Compound	Case	Method	Remark	Result
CH3CH2OH* → CH3CH2O* + H* on Ru(0001) precovered with 5.9 CH3/nm²	1.02 nm² cell	rev-vdW-DF2	this method missed its lab check on clean surfaces' barriers	activation barrier from the adsorbed reactant 0.68 eV; reverse activation barrier from the separately adsorbed products 1.37 eV
AlH2–aminoalkoxide bond scission, AlH2(dmap)* → AlH2* + dmap*, on the aluminum-terminated NiAl(100) surface	dmap: 1-dimethylamino-2-propoxide	rev-vdW-DF2	this method missed its lab check; only an estimate, as no saddle converged	activation barrier from the adsorbed reactant 1.67 eV; energy of the transition state relative to the gas-phase reactant -1.59 eV
H-transfer step from adsorbed RhH(CO)4 to the Rh(111) surface, RhH(CO)4* → Rh(CO)4* + H*	-	RPBE//rev-vdW-DF2	a bond is so stretched that an adsorbate may be little more than its pieces; it probably has a faster way to split	activation barrier from the adsorbed reactant 0.05 eV
NH3* → NH2* + H* on Ir(111) at an hfac precoverage of 1.9 nm⁻²	1.61 nm² cell, hfac: hexafluoroacetylacetonate	r²SCAN+rVV10//rev-vdW-DF2	the same calculation in rev-vdW-DF2 missed its lab check on clean surfaces' barriers	activation barrier from the adsorbed reactant 1.70 eV
H abstraction from (CH3)3CNH2* to give (CH3)3CNH* and H* on Mo(110) bearing 1.7 PhEt per nm²	1.75 nm² cell, PhEt: ethylbenzene	RPBE//rev-vdW-DF2	the barrier may be too high, as the path starts above the reactants' lowest state; the layer rearranges into a higher form than its reference, and a lower one may exist; the search may have missed a lower arrangement of the layer	activation barrier from the adsorbed reactant 1.21 eV
reaction NiCpN* → NiN* + (Cp)* on Al-terminated Ni2Al3(10-11)	-	optB88-vdW//rev-vdW-DF2	the same calculation in rev-vdW-DF2 missed its lab check; the surface itself rearranges; only an estimate, as no saddle converged; further bonds break past the saddle	activation barrier from the adsorbed reactant 0.94 eV
the reaction Co(CH2CHCH2)(CO)3* → Co(CO)3* + CH2CHCH2* on Si-terminated CoSi2(111) precovered with 5.4 CH3 per nm²	1.49 nm² cell	optB88-vdW//rev-vdW-DF2	the same calculation in rev-vdW-DF2 missed its lab check on clean surfaces' barriers; the surface itself rearranges; the barrier may be far too high, as the path may not begin at the reactant's lowest pose; a lower path may have been missed	activation barrier from the adsorbed reactant 1.95 eV
bond-breaking step that turns adsorbed Hf(NH)Br3 into adsorbed HfNBr3 plus hydrogen adatom on Hf/N-terminated HfN(100)	-	optB88-vdW//rev-vdW-DF2	the same calculation in rev-vdW-DF2 missed its lab check	activation barrier from the adsorbed reactant 1.78 eV